the O_N defect near the Al2O3-on-GaN(0001) interface (3.5 Å into GaN from interface 2, N-polarity (000-1) face of GaN touching Al2O3, 4 bonds to Ga) was studied in HSE06 (remark: one site in one model; shallow levels aren't counted), where its charge state with the lowest formation energy at every Fermi level in the GaN gap equals 1 e.
Within r2SCAN, the Si_Ga defect near the Al2SiO5-on-GaN(0001) interface (in the GaN, 3.5 Å away from interface 1 with Al2SiO5, gallium face (0001)) (remark: one site in one model; shallow levels aren't counted) is found to have a charge state with the lowest formation energy at every Fermi level in the GaN gap of 1 e.